CoCu2In3 (space group Cmmm) was studied in r2SCAN, where its E_f equals -0.02 eV/atom.

the (10-2) Sc4V6C9 surface (space group Cm) was studied in r2SCAN, where its E_surf equals 1.47 J/m2.

spodumene (LiAlSi2O6) was studied in HSE06, where its theoretical energy band gap equals 7.54 eV.

BaAl2ZrO6 (space group C2/c) was studied in r2SCAN, where its E_f equals -3.42 eV/atom.